{"compound": "MgNiO2", "space_group": "I41/amd", "system": "+2% biaxial strain in the (001) plane", "method": "r2SCAN", "remark": "not the ground state", "mean atomic volume [Å³ per atom]": 9}
{"compound": "ordered Mg0.5Zn0.5Se", "space_group": "I-42d", "method": "BEEF-vdW", "direction-averaged hole mass mh (harmonic mean) [m_0]": 0.385, "Hill-averaged shear modulus GH [GPa]": 20.74, "Young's modulus (Voigt–Reuss–Hill average) [GPa]": 54.49, "c11 [GPa]": 65.99, "c12 [GPa]": 40.04, "c13 [GPa]": 40.59}
{"compound": "Sb2Se2Te", "space_group": "R-3m", "method": "rev-vdW-DF2", "remark": "without LO-TO splitting", "ω_max(Γ) [cm-1]": 187}
{"compound": "NbRuSi", "space_group": "P-6m2", "system": "+3% biaxial strain in the (10-10) plane", "method": "rev-vdW-DF2", "DOS within ~0.2 eV of EF [states/eV per atom]": 0.596, "average Fermi velocity [10⁵ m/s]": 4.762, "strain energy [meV atom⁻¹]": 28.24, "⟨σ∥⟩ (tension positive) [GPa]": 9.282}
{"compound": "S5Sn3Te", "space_group": "P31m", "method": "r2SCAN+rVV10", "mass density [g cm⁻³]": 4.748, "average nearest-neighbor distance [Å]": 2.597, "a-axis length [Å]": 6.470, "lattice parameter c [Å]": 6.213, "average of the 6 shortest interatomic distances from the Sn site [Å]": 2.637}
{"compound": "BaSr2MgSi2O8", "space_group": "P-3m1", "method": "CAM-B3LYP", "mean atomic volume [Å³ per atom]": 13}
{"compound": "O6SeTe", "space_group": "R-3", "system": "+2.4% uniaxial strain along [0001]", "method": "rev-vdW-DF2", "mean atomic volume [Å³ per atom]": 11}
{"compound": "ordered Mg0.25Zn0.75SiAs2", "space_group": "P1", "method": "HSE06", "theoretical VBM–CBM gap [eV]": 1.8}
{"compound": "Cu2SSeSnTe", "space_group": "P21", "method": "PET-MAD-S 1.6 (machine-learned potential)", "mean atomic volume [Å³ per atom]": 24}
{"compound": "LiMgPdSn-type CoFeMnSi", "method": "MACE-MPA-0 (machine-learned potential)", "K0 [GPa]": 184}
{"compound": "As2Cu2Hf", "space_group": "P-3m1", "method": "HSE12s", "mean atomic volume [Å³ per atom]": 17}
{"compound": "Ru2ZnZr", "space_group": "P4/mmm", "method": "HSE12s", "remark": "without LO-TO splitting", "ω_max(Γ) [cm-1]": 237}